Simulation summary

trigonal IrLaSr in P3m1, no. 156, gadolinium atom occupying a lanthanum lattice site, substitution level 1/9
functional: r2SCAN
substitution energy E_sub: 0.33 eV

triclinic WLi4O5 in P-1, no. 2, lead atom occupying a lithium lattice site (site 2 of 5), substitution level 1/16
functional: r2SCAN+rVV10
substitution energy E_sub: 5.91 eV